DFT results

PET-OMat-S (machine-learned potential) run on Ca4Ir2RhPtN4 [Fmmm, #69] finished: mean atomic volume = 16.9 Å³ per atom